First-principles data

ordered GaSb0.75As0.25 (space group P-43m) by DFT (PBE) → enthalpy of formation -0.19 eV/atom
ordered Sn0.0625Ge0.0625Si0.875 (space group Amm2) by TPSS (remark: doubtful: it includes the strain energy of another functional's geometry) → enthalpy of formation 0.05 eV/atom
Cu2ZnSnSeS3 (space group P1) by PET-OMAD-S+D3(BJ) (machine-learned potential) → enthalpy of formation -0.48 eV/atom
Hf3Fe3Pb2Ge (space group P-6) by MS2 (remark: doubtful: it includes the strain energy of another functional's geometry) → enthalpy of formation -0.17 eV/atom